At the DFT-PBE level, calcium cadmium silicide (Ca2Cd3Si) (space group R-3m) shows a density of states within about 0.2 eV of the Fermi energy of 0.482 states/eV per atom. According to DFT-PBE, the Ta-Ga-Al compound Ta2GaAl (space group Pmmm) (under biaxial strain of -0.75% in the (001) plane) has a density of states within about 0.2 eV of the Fermi energy of 0.389 states/eV per atom and an average vF of 5.810 10⁵ m/s. At the DFT-PBEsol level, hafnium niobium oxide (HfNbO4) (space group P-4m2) shows a density of states within about 0.2 eV of the Fermi energy of 0.651 states/eV per atom. At the optB88-vdW level, hcp Nb (space group P63/mmc) shows a density of states within about 0.2 eV of the Fermi energy of 1.443 states/eV per atom, an average vF of 4.524 10⁵ m/s and a total energy with respect to the body-centered cubic phase of 291.7 meV atom⁻¹. According to r2SCAN+rVV10, SnSiTe (space group P4/nmm) has a density of states within about 0.2 eV of the Fermi energy of 0.379 states/eV per atom. At the DFT (LDA) level, NbTaC2 (space group P4/mmm) shows a density of states within about 0.2 eV of the Fermi energy of 0.346 states/eV per atom, an average vF of 8.459 10⁵ m/s, an isotropic shear modulus μ (Hill approximation) of 254.0 GPa, a modulus of elasticity (Hill average) of 613.8 GPa, an elastic constant C11 of 667.9 GPa and an elastic constant C12 of 264.6 GPa. At the DFT-PBE level, FeSb2 (space group Pnnm) (remark: doubtful) shows a density of states within about 0.2 eV of the Fermi energy of 0.372 states/eV per atom. According to DFT-r2SCAN, the Nb-Ga compound Nb3Ga2 (space group P4/mbm) has a density of states within about 0.2 eV of the Fermi energy of 0.368 states/eV per atom.